Computed values

HfTiPd<sub>4</sub> (Cmmm, no. 65) by HSE06 (remark: doubtful: it includes the strain energy of another functional's geometry) -> energy of mixing from TiPd2 and HfPd2 in the I4/mmm structure 10.43 meV/atom